## TiGe2O6 in C2/c, monoclinic
PBEsol results
net magnetic moment μ: 0.0 μB/atom

## CrFeCo4Si2 in P4/mmm, tetragonal
r2SCAN results
E_f: -0.4 eV/atom

## HgSb2O6 in P-31m, trigonal
r2SCAN results
rigidity modulus: 34 GPa
Young modulus: 94 GPa

## PbSnNb2S4 in P3m1
r2SCAN results
calculated band gap Eg: 0.0 eV

## Y2CF2 in P-3m1
r2SCAN+D4 results
volume: 15 Å³ per atom

## Y5SiSe4(105) surface in Immm, orthorhombic
r2SCAN results
E_vac − EF: 2.8 eV

## GaAl3As4 in P-43m
r2SCAN+rVV10 results
incompressibility: 77 GPa

## K15Ga7Al8O27(NH)(OH)F3 in P1, triclinic
derived from HSE06, and from the study of self-trapping (r2SCAN, with the carrier's self-interaction removed), with any spin-orbit correction results
calculated bandgap with any SOC correction, minus the depth of the hole polaron level: 2.12 eV

## Cs5Cu3Sn2S8 in P1, triclinic
r2SCAN+rVV10 results
E_f: -0.9 eV/atom

## Ba6Cm2Mo3O18 in P-1
r2SCAN+U results
incompressibility: 105 GPa

## KTa3S6 in P-62m, hexagonal
r2SCAN results
incompressibility: 43 GPa

## TaPt3 in P21/m, (100) surface
r2SCAN results
surface energy γ: 2.0 J m⁻²